Task: estimate the r²SCAN result for α-VSr2O4 (space group I4/mmm, #139) ((001) plane strained biaxially by -0.75%).
Answer: strain normal to the (001) plane 0.589 %

Task: estimate the PBEsol result for NiCoV2Si2 (space group P-4m2, #115) ((001) plane strained biaxially by -0.5%).
Answer: strain normal to the (001) plane 0.451 %

Task: estimate the PBEsol result for Fe5Si7 (space group I4mm, #107) ((001) plane strained biaxially by -3%).
Answer: strain normal to the (001) plane 3.667 %

Task: estimate the PBEsol result for Mn2LaGeSi (space group I4mm, #107) ((001) plane strained biaxially by +1.5%).
Answer: strain normal to the (001) plane -1.598 %

Q: What does PBEsol give for UIr2Ge2 (space group I4/mmm) (+1% biaxial strain in the (001) plane) (remark: not the ground state)?
A: The strain normal to the (001) plane is -0.798 %.

Q: What does r²SCAN give for Pd3Sc2Y (space group P4/mmm, #123) ((001) plane strained biaxially by +0.8%)?
A: The strain normal to the (001) plane is -0.627 %.

Q: What does HSE06 give for ZnTl2F4 (space group I4/mmm, #139) ((001) plane strained biaxially by +1%)?
A: The strain normal to the (001) plane is -0.783 %.

Q: What does r²SCAN give for Sr2Pd4As3 (space group I-4m2) (-0.5% biaxial strain in the (001) plane)?
A: The strain normal to the (001) plane is 0.494 %.

Task: estimate the r²SCAN result for CuCoRuTi3 (space group I4/mmm, #139) ((001) plane strained biaxially by -1.5%).
Answer: strain normal to the (001) plane 1.770 %

Q: What does r²SCAN give for Ag2Au2Ti7Zr (space group I4mm, #107) ((001) plane strained biaxially by +2.25%)?
A: The strain normal to the (001) plane is -3.116 %.

Task: estimate the r²SCAN result for In2Rh4HfSi (space group P4/mmm, #123) ((001) plane strained biaxially by -2%).
Answer: strain normal to the (001) plane 2.574 %

Q: What does r²SCAN give for CaAg6Ge2 (space group P4/mmm) (+1% biaxial strain in the (001) plane)?
A: The strain normal to the (001) plane is -1.139 %.

Q: What does r²SCAN give for AuNb (space group P4/mmm, #123) ((001) plane strained biaxially by +2%)?
A: The strain normal to the (001) plane is -2.131 %.

Task: estimate the r²SCAN result for Rh5VNb4 (space group P4/mmm, #123) ((001) plane strained biaxially by +1.5%).
Answer: strain normal to the (001) plane -1.347 %

Q: What does r²SCAN give for MoCo4Al5 (space group P4/mmm) (+1.2% biaxial strain in the (001) plane)?
A: The strain normal to the (001) plane is -1.064 %.

Q: What does r²SCAN give for Sc4Au3Cu (space group P4/mmm) (+1.5% biaxial strain in the (001) plane)?
A: The strain normal to the (001) plane is -1.526 %.

Task: estimate the r²SCAN result for Mn2YbGe2 (space group I4/mmm, #139) ((001) plane strained biaxially by -0.8%) (remark: not the ground state).
Answer: strain normal to the (001) plane 0.508 %

Task: estimate the r²SCAN result for Cs2HI (space group P4/mbm, #127) ((001) plane strained biaxially by -0.5%).
Answer: strain normal to the (001) plane 0.186 %

Task: estimate the r²SCAN result for RhPt5 (space group P4/mmm) (+4.5% biaxial strain in the (001) plane).
Answer: strain normal to the (001) plane -6.267 %

Task: estimate the PBEsol result for CoIr9Ru2 (space group P4/mmm, #123) ((001) plane strained biaxially by +2.4%).
Answer: strain normal to the (001) plane -1.874 %

Q: What does HSE06 give for Ta4Os2NiPdSn4 (space group I-4) (+3% biaxial strain in the (001) plane)?
A: The strain normal to the (001) plane is -2.525 %.

Task: estimate the r²SCAN result for Cu3Zr5 (space group P4/mmm, #123) ((001) plane strained biaxially by +0.5%).
Answer: strain normal to the (001) plane -0.602 %

Task: estimate the r²SCAN result for ZrTiPd2 (space group P4/mmm) (-1% biaxial strain in the (001) plane).
Answer: strain normal to the (001) plane 1.077 %

Q: What does HSE06 give for Mg2GeO4 (space group I-42d, #122) ((001) plane strained biaxially by -3%)?
A: The strain normal to the (001) plane is 3.528 %.